Simulation summary

According to r2SCAN + spin-orbit coupling, C$_8$H$_{16}$F$_4$O$_2$Te (space group P-1, triclinic) has a spin-splitting energy ΔE (VB) of 0.00 meV, a valence-band spin-splitting strength α$_v$ of 0.00 eV Å, a conduction-band spin splitting of 0.00 meV and a SOC-induced spin-splitting parameter α (conduction band) of 0.00 eV Å. According to r2SCAN + spin-orbit coupling, K$_3$TiO$_3$(NH$_2$) (space group P-1, triclinic) has a spin-splitting energy ΔE (VB) of 0.00 meV, a valence-band spin-splitting strength α$_v$ of 0.00 eV Å, a conduction-band spin splitting of 0.00 meV and a SOC-induced spin-splitting parameter α (conduction band) of 0.00 eV Å. According to r2SCAN + spin-orbit coupling, C28H28CdCl2N8 (space group P-1) has a spin-splitting energy ΔE (VB) of 0.00 meV, a valence-band spin-splitting strength α$_v$ of 0.00 eV Å, a conduction-band spin splitting of 0.00 meV and a SOC-induced spin-splitting parameter α (conduction band) of 0.00 eV Å. According to r2SCAN + spin-orbit coupling, RbHfTiN$_3$ (space group Cmcm, orthorhombic) has a spin-splitting energy ΔE (VB) of 0.00 meV, a valence-band spin-splitting strength α$_v$ of 0.00 eV Å, a conduction-band spin splitting of 0.00 meV and a SOC-induced spin-splitting parameter α (conduction band) of 0.00 eV Å.